DFT results

Compound & System & Theory & Remark & Lower limit of log10 of the uptake-rate ratio Mo(110)/SiOCH at 150 °C & Upper end of the range of log10(rate on Mo(110) / rate on SiOCH) for uptake at 150 °C \\
\hline
clean Mo(110) vs. SiOCH modelled as methylated a-SiO2 with 2.8 Si-CH3/nm² and 1.4 OH/nm² & initial uptake of bis(ethylcyclopentadienyl)ruthenium after the inhibitor butanal (100 Pa; a full layer wherever it stays), P_prec = 10 Pa & transition-state theory on optB88-vdW//r2SCAN+rVV10 (no better than guessing on published processes) & r2SCAN+rVV10 missed its lab check on sticking probabilities; first steps on ideal surfaces, not a film's selectivity; one patch of a glass that a learned potential made; the limits are for a further step that takes 1 s or no time; the slab may have a lower form; this approach missed its lab check on selectivity; uptake on Mo(110) may be too high; uptake on SiOCH may be too high & -17.2 & -13.5 \\